First-principles data

When gaseous TeI4 (name: tellurium tetraiodide) is calculated with binary-encounter-Bethe (BEB) theory on Hartree-Fock orbitals with an ωB97M-V threshold (remark: this method missed its lab check), the maximum total electron-impact ionization cross section is 25.5 Å².

When the removal of one surface atom as Pd(g) on initially bare Pd(100), after adsorbing 6.6 Cl per nm² (1.21 nm² cell) is calculated with rev-vdW-DF2//r2SCAN+rVV10 (remark: not checked against measurements; an upper bound; its electronic state is in doubt; r2SCAN+rVV10's magnetism here may be an artefact), the removal energy at the easiest site found, with any ligands taken from the surface is 4.15 eV.